Calculated properties

Within r²SCAN, Co3Ni (space group R-3m) is found to have an ε_2 at 3 eV excluding the intraband (Drude) term of 18 and an ε_2 at 5 eV excluding the intraband (Drude) term of 4.0.

AgIn2Ga2 (space group Ibam) was studied in r²SCAN, where its ε_2 at 0.5 eV excluding the intraband (Drude) term equals 121, its ε_2 at 0.75 eV excluding the intraband (Drude) term equals 81, its ε_2 at 1 eV excluding the intraband (Drude) term equals 58, its ε_2 at 1.25 eV excluding the intraband (Drude) term equals 45, its ε_2 at 1.5 eV excluding the intraband (Drude) term equals 36 and its ε_2 at 2 eV excluding the intraband (Drude) term equals 22.

Within r²SCAN+rVV10, La8Te4SeS3 (space group R-3m) is found to have an ε_2 at 3 eV excluding the intraband (Drude) term of 4.1 and an ε_2 at 5 eV excluding the intraband (Drude) term of 7.5.

NiPdNbTe3 (space group P2_1/m) was studied in r²SCAN+rVV10, where its ε_2 at 0.5 eV excluding the intraband (Drude) term equals 21, its ε_2 at 0.75 eV excluding the intraband (Drude) term equals 15, its ε_2 at 1 eV excluding the intraband (Drude) term equals 13, its ε_2 at 1.25 eV excluding the intraband (Drude) term equals 13, its ε_2 at 1.5 eV excluding the intraband (Drude) term equals 15 and its ε_2 at 2 eV excluding the intraband (Drude) term equals 16.

Y2Ir2In3 (space group C2/m) was studied in r²SCAN, where its ε_2 at 0.5 eV excluding the intraband (Drude) term equals 37, its ε_2 at 0.75 eV excluding the intraband (Drude) term equals 33, its ε_2 at 1 eV excluding the intraband (Drude) term equals 33, its ε_2 at 1.25 eV excluding the intraband (Drude) term equals 30, its ε_2 at 1.5 eV excluding the intraband (Drude) term equals 17 and its ε_2 at 2 eV excluding the intraband (Drude) term equals 13.

Within r²SCAN, Sr2Au3Bi (space group Fmmm) is found to have an ε_2 at 0.5 eV excluding the intraband (Drude) term of 8.7, an ε_2 at 0.75 eV excluding the intraband (Drude) term of 23, an ε_2 at 1 eV excluding the intraband (Drude) term of 24, an ε_2 at 1.25 eV excluding the intraband (Drude) term of 21, an ε_2 at 1.5 eV excluding the intraband (Drude) term of 24 and an ε_2 at 2 eV excluding the intraband (Drude) term of 11.

Within r²SCAN, Sr3In8Ga3 (space group Immm) is found to have an ε_2 at 0.5 eV excluding the intraband (Drude) term of 94, an ε_2 at 0.75 eV excluding the intraband (Drude) term of 68, an ε_2 at 1 eV excluding the intraband (Drude) term of 46, an ε_2 at 1.25 eV excluding the intraband (Drude) term of 37, an ε_2 at 1.5 eV excluding the intraband (Drude) term of 29 and an ε_2 at 2 eV excluding the intraband (Drude) term of 26.

YAgZn (space group C2/m) was studied in r²SCAN, where its ε_2 at 0.5 eV excluding the intraband (Drude) term equals 86, its ε_2 at 0.75 eV excluding the intraband (Drude) term equals 60, its ε_2 at 1 eV excluding the intraband (Drude) term equals 39, its ε_2 at 1.25 eV excluding the intraband (Drude) term equals 26, its ε_2 at 1.5 eV excluding the intraband (Drude) term equals 17 and its ε_2 at 2 eV excluding the intraband (Drude) term equals 10.

Within r²SCAN, Ca3Ag2In9 (space group Immm) is found to have an ε_2 at 0.5 eV excluding the intraband (Drude) term of 58, an ε_2 at 0.75 eV excluding the intraband (Drude) term of 45, an ε_2 at 1 eV excluding the intraband (Drude) term of 39, an ε_2 at 1.25 eV excluding the intraband (Drude) term of 50, an ε_2 at 1.5 eV excluding the intraband (Drude) term of 44 and an ε_2 at 2 eV excluding the intraband (Drude) term of 28.

Ba2IrN (space group P4/mmm) was studied in r²SCAN+rVV10, where its ε_2 at 3 eV excluding the intraband (Drude) term equals 5.3 and its ε_2 at 5 eV excluding the intraband (Drude) term equals 3.0.

Within r²SCAN, Sc2MnPd (space group P4/mmm) is found to have an ε_2 at 0.5 eV excluding the intraband (Drude) term of 30, an ε_2 at 0.75 eV excluding the intraband (Drude) term of 17, an ε_2 at 1 eV excluding the intraband (Drude) term of 19, an ε_2 at 1.25 eV excluding the intraband (Drude) term of 18, an ε_2 at 1.5 eV excluding the intraband (Drude) term of 17 and an ε_2 at 2 eV excluding the intraband (Drude) term of 8.6.

Within r²SCAN+rVV10, Ba3Ni2Sb4 (space group C2/m) is found to have an ε_2 at 0.5 eV excluding the intraband (Drude) term of 21, an ε_2 at 0.75 eV excluding the intraband (Drude) term of 14, an ε_2 at 1 eV excluding the intraband (Drude) term of 11, an ε_2 at 1.25 eV excluding the intraband (Drude) term of 9.2, an ε_2 at 1.5 eV excluding the intraband (Drude) term of 8.5 and an ε_2 at 2 eV excluding the intraband (Drude) term of 8.3.

Within r²SCAN, RhP (space group Pnma) is found to have an ε_2 at 0.5 eV excluding the intraband (Drude) term of 44, an ε_2 at 0.75 eV excluding the intraband (Drude) term of 29, an ε_2 at 1 eV excluding the intraband (Drude) term of 16, an ε_2 at 1.25 eV excluding the intraband (Drude) term of 13, an ε_2 at 1.5 eV excluding the intraband (Drude) term of 11 and an ε_2 at 2 eV excluding the intraband (Drude) term of 12.

YRhB4 (space group I4/mmm) was studied in r²SCAN, where its ε_2 at 0.5 eV excluding the intraband (Drude) term equals 19, its ε_2 at 0.75 eV excluding the intraband (Drude) term equals 25, its ε_2 at 1 eV excluding the intraband (Drude) term equals 24, its ε_2 at 1.25 eV excluding the intraband (Drude) term equals 19, its ε_2 at 1.5 eV excluding the intraband (Drude) term equals 20 and its ε_2 at 2 eV excluding the intraband (Drude) term equals 20.

Within r²SCAN, YIrGe (space group P-62m) is found to have an ε_2 at 0.5 eV excluding the intraband (Drude) term of 17, an ε_2 at 0.75 eV excluding the intraband (Drude) term of 19, an ε_2 at 1 eV excluding the intraband (Drude) term of 17, an ε_2 at 1.25 eV excluding the intraband (Drude) term of 22, an ε_2 at 1.5 eV excluding the intraband (Drude) term of 19 and an ε_2 at 2 eV excluding the intraband (Drude) term of 12.

Within r²SCAN, Zr3Zn3C (space group Fd-3m) is found to have an ε_2 at 0.5 eV excluding the intraband (Drude) term of 52, an ε_2 at 0.75 eV excluding the intraband (Drude) term of 45, an ε_2 at 1 eV excluding the intraband (Drude) term of 48, an ε_2 at 1.25 eV excluding the intraband (Drude) term of 32, an ε_2 at 1.5 eV excluding the intraband (Drude) term of 27 and an ε_2 at 2 eV excluding the intraband (Drude) term of 19.

Within r²SCAN, CaAg4Au8 (space group I4/mmm) is found to have an ε_2 at 0.5 eV excluding the intraband (Drude) term of 94, an ε_2 at 0.75 eV excluding the intraband (Drude) term of 85, an ε_2 at 1 eV excluding the intraband (Drude) term of 41, an ε_2 at 1.25 eV excluding the intraband (Drude) term of 24, an ε_2 at 1.5 eV excluding the intraband (Drude) term of 16 and an ε_2 at 2 eV excluding the intraband (Drude) term of 7.3.

Y5Pd2Te2 (space group Cmce) was studied in r²SCAN+rVV10, where its ε_2 at 0.5 eV excluding the intraband (Drude) term equals 38, its ε_2 at 0.75 eV excluding the intraband (Drude) term equals 32, its ε_2 at 1 eV excluding the intraband (Drude) term equals 33, its ε_2 at 1.25 eV excluding the intraband (Drude) term equals 20, its ε_2 at 1.5 eV excluding the intraband (Drude) term equals 15 and its ε_2 at 2 eV excluding the intraband (Drude) term equals 9.6.

Mg2Ag4Sn (space group Immm) was studied in r²SCAN, where its ε_2 at 0.5 eV excluding the intraband (Drude) term equals 85, its ε_2 at 0.75 eV excluding the intraband (Drude) term equals 63, its ε_2 at 1 eV excluding the intraband (Drude) term equals 32, its ε_2 at 1.25 eV excluding the intraband (Drude) term equals 24, its ε_2 at 1.5 eV excluding the intraband (Drude) term equals 17 and its ε_2 at 2 eV excluding the intraband (Drude) term equals 15.

Within r²SCAN, CuAu6Zn2 (space group C2/m) is found to have an ε_2 at 0.5 eV excluding the intraband (Drude) term of 74, an ε_2 at 0.75 eV excluding the intraband (Drude) term of 50, an ε_2 at 1 eV excluding the intraband (Drude) term of 33, an ε_2 at 1.25 eV excluding the intraband (Drude) term of 18, an ε_2 at 1.5 eV excluding the intraband (Drude) term of 8.9 and an ε_2 at 2 eV excluding the intraband (Drude) term of 4.1.

Within r²SCAN, LuNi2B2 (space group C2/c) is found to have an ε_2 at 3 eV excluding the intraband (Drude) term of 11 and an ε_2 at 5 eV excluding the intraband (Drude) term of 6.2.

Within r²SCAN, MgPtAl (space group Pnma) is found to have an ε_2 at 3 eV excluding the intraband (Drude) term of 6.5 and an ε_2 at 5 eV excluding the intraband (Drude) term of 5.4.

Fe2Rh3Pt2 (space group Cmmm) was studied in r²SCAN, where its ε_2 at 0.5 eV excluding the intraband (Drude) term equals 173, its ε_2 at 0.75 eV excluding the intraband (Drude) term equals 105, its ε_2 at 1 eV excluding the intraband (Drude) term equals 75, its ε_2 at 1.25 eV excluding the intraband (Drude) term equals 51, its ε_2 at 1.5 eV excluding the intraband (Drude) term equals 41 and its ε_2 at 2 eV excluding the intraband (Drude) term equals 30.

Ni4PdN (space group C2/c) was studied in r²SCAN, where its ε_2 at 0.5 eV excluding the intraband (Drude) term equals 128, its ε_2 at 0.75 eV excluding the intraband (Drude) term equals 69, its ε_2 at 1 eV excluding the intraband (Drude) term equals 49, its ε_2 at 1.25 eV excluding the intraband (Drude) term equals 37, its ε_2 at 1.5 eV excluding the intraband (Drude) term equals 27 and its ε_2 at 2 eV excluding the intraband (Drude) term equals 20.

LaSnSb (space group Cmcm) was studied in r²SCAN+rVV10, where its ε_2 at 3 eV excluding the intraband (Drude) term equals 12 and its ε_2 at 5 eV excluding the intraband (Drude) term equals 6.9.

Within r²SCAN, YTh3P4 (space group Pm-3m) is found to have an ε_2 at 0.5 eV excluding the intraband (Drude) term of 10, an ε_2 at 0.75 eV excluding the intraband (Drude) term of 2.0, an ε_2 at 1 eV excluding the intraband (Drude) term of 1.2, an ε_2 at 1.25 eV excluding the intraband (Drude) term of 1.1, an ε_2 at 1.5 eV excluding the intraband (Drude) term of 0.82 and an ε_2 at 2 eV excluding the intraband (Drude) term of 2.8.

Within r²SCAN, Mg4Pd3Ga (space group P4/mmm) is found to have an ε_2 at 0.5 eV excluding the intraband (Drude) term of 119, an ε_2 at 0.75 eV excluding the intraband (Drude) term of 59, an ε_2 at 1 eV excluding the intraband (Drude) term of 30, an ε_2 at 1.25 eV excluding the intraband (Drude) term of 18, an ε_2 at 1.5 eV excluding the intraband (Drude) term of 15 and an ε_2 at 2 eV excluding the intraband (Drude) term of 12.

Zr2RhGa3 (space group Cm) was studied in r²SCAN, where its ε_2 at 0.5 eV excluding the intraband (Drude) term equals 79, its ε_2 at 0.75 eV excluding the intraband (Drude) term equals 43, its ε_2 at 1 eV excluding the intraband (Drude) term equals 34, its ε_2 at 1.25 eV excluding the intraband (Drude) term equals 25, its ε_2 at 1.5 eV excluding the intraband (Drude) term equals 22 and its ε_2 at 2 eV excluding the intraband (Drude) term equals 18.

Sr2FeRhO6 (space group Fm-3m) was studied in r²SCAN+U, where its ε_2 at 0.5 eV excluding the intraband (Drude) term equals 1.8, its ε_2 at 0.75 eV excluding the intraband (Drude) term equals 0.45, its ε_2 at 1 eV excluding the intraband (Drude) term equals 0.78, its ε_2 at 1.25 eV excluding the intraband (Drude) term equals 1.8, its ε_2 at 1.5 eV excluding the intraband (Drude) term equals 5.9 and its ε_2 at 2 eV excluding the intraband (Drude) term equals 3.7.

Within r²SCAN+rVV10, Ca2InBi4 (space group I4/mmm) is found to have an ε_2 at 3 eV excluding the intraband (Drude) term of 5.0 and an ε_2 at 5 eV excluding the intraband (Drude) term of 6.1.

V2CoNi (space group P4/mmm) was studied in r²SCAN, where its ε_2 at 0.5 eV excluding the intraband (Drude) term equals 55, its ε_2 at 0.75 eV excluding the intraband (Drude) term equals 47, its ε_2 at 1 eV excluding the intraband (Drude) term equals 49, its ε_2 at 1.25 eV excluding the intraband (Drude) term equals 46, its ε_2 at 1.5 eV excluding the intraband (Drude) term equals 37 and its ε_2 at 2 eV excluding the intraband (Drude) term equals 31.

Within r²SCAN, HfPtAg (space group P4/nmm) is found to have an ε_2 at 0.5 eV excluding the intraband (Drude) term of 17, an ε_2 at 0.75 eV excluding the intraband (Drude) term of 12, an ε_2 at 1 eV excluding the intraband (Drude) term of 7.1, an ε_2 at 1.25 eV excluding the intraband (Drude) term of 10, an ε_2 at 1.5 eV excluding the intraband (Drude) term of 16 and an ε_2 at 2 eV excluding the intraband (Drude) term of 13.